polar orthorhombic (Pca21) HfO2 with Gd on 6.25% of the cation sites and compensating vacancies on 1.56% of the O sites, clamped to the polar phase's (001) plane at -3% biaxial strain, in its own lowest orientation, one quasi-random Hf30Gd2O63 cell; PBEsol (remark: not checked against measurements); film energy relative to the polar orthorhombic phase (Pca2_1) film: -59.8 meV per formula unit